| Compound | Space group | Method | Remark | Energy of mixing ΔE_mix (reference states: Ge4Si9C and Sn4Si9C, both in space group Cm) [meV per atom] |
|---|---|---|---|---|
| CGe3Si9Sn | Cm, monoclinic | BEEF-vdW | doubtful: it includes the strain energy of another functional's geometry | 10.84 |